According to r2SCAN, an O atom (bonded to 1 In and 2 Ga; 2.87 Å from the defect) at an O vacancy holding one H (charge +1; as H on metal; the missing O was bonded to 2 In and 1 Ga; nearest metals Ga at 1.5 Å, In at 2.2 Å, In at 2.7 Å, Ga at 3.5 Å and Ga at 3.6 Å) in a-InGaZnO₄ obtained at a quenching rate of 270 K ps⁻¹ (remark: such values missed their lab check; a learned potential made the glass) has a ¹⁷O C_Q of 5.67 MHz and an asymmetry parameter η of the electric field gradient tensor of 0.56.